First-principles data

r2SCAN run on CoIn2SnO6 (R3) finished: magnetic moment = 0.00 μB/atom
r²SCAN+U run on triclinic O18SrV13 (P1) finished: magnetic moment = 0.00 μB/atom
r²SCAN+rVV10 run on monoclinic Cl2NpS2 (C2/m) finished: magnetic moment = 0.00 μB/atom
r2SCAN run on cubic C6Mn23 (Fm-3m) finished: magnetic moment = 0.29 μB/atom
r2SCAN run on Al2Ti7O15 (C2/m) finished: magnetic moment = 0.13 μB/atom
r²SCAN+U run on CoF2 (Fm-3m) finished: magnetic moment = 0.00 μB/atom
r²SCAN+U run on spinel CoO4Rh2 finished: magnetic moment = 0.00 μB/atom
r2SCAN run on orthorhombic CuEu (Pnma) finished: magnetic moment = 3.68 μB/atom
r²SCAN+rVV10 run on monoclinic CrPS4 (C2/m) finished: magnetic moment = 0.00 μB/atom
r²SCAN+U+rVV10 run on monoclinic Br6MnV2 (C2/m) finished: magnetic moment = 0.00 μB/atom
r2SCAN run on hexagonal Ga3Ge2MnSc3 (P-62m) finished: magnetic moment = 0.00 μB/atom
r2SCAN run on triclinic Ba7O15Ta3 (P1) finished: magnetic moment = 0.04 μB/atom
r2SCAN run on hexagonal FeGaLa3S7 (P6_3) finished: magnetic moment = 0.00 μB/atom
r²SCAN+U+rVV10 run on monoclinic Cl7FMn3 (Cm) finished: magnetic moment = 1.18 μB/atom
r²SCAN+U run on monoclinic O5Sr2Ti2 (C2/m) finished: magnetic moment = 0.00 μB/atom
r2SCAN run on monoclinic Ag3F8 (P2_1/c) finished: magnetic moment = 0.00 μB/atom